[GFN1-xTB (tight binding)] beta-Si3N4 (P63/m), at 1.5 GPa: enthalpy difference with respect to the P31c structure = -38.46 meV per atom